Simulation summary

When Zr in place of one Si atom 0.4 Å below the Sc-terminated ScSi(010) surface (axes c < a < b) is calculated with r²SCAN+rVV10 on rescaled rev-vdW-DF2 geometries (remark: the same calculation in rev-vdW-DF2 missed its lab check on pure metals; not fully relaxed; reference state: run without spin, though it may be magnetic), the segregation energy relative to the equivalent site 5.4 Å below the surface (negative if this site is favored) is -0.76 eV.
We ran rev-vdW-DF2 on one rhodium atom incorporated on the silicon sublattice in the outermost plane of the silicon-terminated (011) face of IrSi (axis convention b < a < c) (remark: this method missed its lab check on pure metals; reference state: a whole plane shifted sideways, so it may depend on the slab's size) and found that its segregation energy relative to the equivalent site 4.5 Å below the surface (negative if this site is favored) is -0.71 eV.